Computed values

* CdHg3O4 (space group Pm), +2% biaxial strain in the (010) plane, other dimensions held: r2SCAN+D3(BJ) (remark: without LO-TO splitting) top optical phonon 577 cm-1
* Ti3Ir2NiAl3 (space group P-62m), +1.5% biaxial strain in the (0001) plane: HSE06 (remark: without LO-TO splitting) top optical phonon 366 cm-1
* rhombohedral GaAu2Sr (space group R-3m): vdW-DF2 (remark: doubtful: it relaxed to a cell whose proportions differ from the given one's by over 8%; without LO-TO splitting) top optical phonon 110 cm-1
* tetragonal Al2CuZr (space group P4/mmm): PBEsol (remark: without LO-TO splitting) top optical phonon 353 cm-1
* SrAg5 (space group F-43m), at 1.5 GPa: PET-OMat-S (machine-learned potential) (remark: without LO-TO splitting) top optical phonon 214 cm-1
* t-selenium, under biaxial strain of -2.25% in the (10-10) plane, other dimensions fixed: r2SCAN+D3(BJ) (remark: without LO-TO splitting) top optical phonon 232 cm-1; vs experiment: unstrained Se (trigonal selenium, P3121): highest zone-centre phonon = 237 cm⁻¹ (single crystal, A1, Raman)
* orthorhombic CuMgO2 (space group Cmme): PBEsol (remark: without LO-TO splitting) top optical phonon 532 cm-1
* AgNi3Al4 (space group Cmmm): PBEsol (remark: without LO-TO splitting) top optical phonon 359 cm-1